Calculated properties

Within DFT-r2SCAN, AuTaS3 (space group Cmcm) is found to have a ρ_calc of 8.466 g/cm3, a mean nearest-neighbor separation of 2.456 Å, a lattice parameter along the a axis of 3.394 Å, a unit cell dimension b of 14.36 Å, a c of 7.634 Å and an average distance from Au to its 2 nearest neighbors of 2.365 Å.
Within BEEF-vdW, a neutral Cu-on-Pd antisite (6-fold site) in Pd5CuSe8 (space group I-4m2) (28-atom cell, from the pure elements) (remark: doubtful: it includes the strain energy of another functional's geometry) is found to have an E_f of 0.5 eV.
The Co_Fe defect in Nb2V3Fe (space group R-3m) (1-in-4 replacement) was studied in SCAN+rVV10 (remark: doubtful: it includes the strain energy of another functional's geometry), where its energy of substitution equals 0.0 eV.
The (11-20) surface of CaZnSi (space group P63/mmc) (4.2 Å film) was studied in r2SCAN+rVV10, where its surface energy per unit area equals 1.3 J m-2.
The Po_Te defect in VTeSe4 (space group C2/m) (1-in-6 replacement) was studied in r2SCAN+D3(BJ), where its energy of substitution equals 0.0 eV.
Within DFT-PBEsol, a Co2Ag2Cu(11-20) slab (space group R3m) (slab thickness = 6.6 Å) is found to have an electronic density of states near the Fermi level (within about 0.2 eV) of 0.966 states/eV per atom, a spin polarization ratio near the Fermi energy of -64.09 % and a max. atomic spin moment ms of 1.851 Bohr magnetons.
Within MVS, a BaMg5Au2(1 0 0) slab (space group Immm) (slab thickness = 10.8 Å) is found to have an electronic density of states near the Fermi level (within about 0.2 eV) of 0.563 states/eV per atom.
CrRu5Al4 (space group P4/mmm) was studied in DFT-PBEsol (remark: without LO-TO splitting), where its maximum zone-center phonon frequency (no LO-TO splitting) equals 356 cm⁻¹.
Within DFT-HSE06, a Ta3Mo5(1 0 0) slab (space group I4mm) (slab thickness = 9.0 Å) is found to have an electronic density of states near the Fermi level (within about 0.2 eV) of 0.552 states/eV per atom.
Within DFT-PBEsol, a ZrTaIr2(1 1 0) slab (space group P4/mmm) (slab thickness = 4.2 Å) is found to have a workfunction of 4.1 eV.
PbGe3O8 (space group P2) was studied in DFT-PBEsol, where its speed of sound (shear waves, polycrystal) equals 3.414 km s⁻¹ and its θD from the mean sound velocity equals 522.6 K.
The (11-20) surface of CdGa4Sb4S (space group R3m) (6.4 Å film) was studied in DFT-PBEsol, where its surface energy per unit area equals 0.5 J m-2.